1. FeCrSiGe in P2_1: PBEsol shortest distance from Si to its first shell of neighbours 2.255 Å, longest distance from Si to its first shell of neighbours 2.597 Å